crystal & space group & theory & formation energy from the elements [eV per atom] \\
\hline
monoclinic Ga$_2$Li$_2$S$_3$Te & C2 & PBEsol+D3(BJ) & -0.96 \\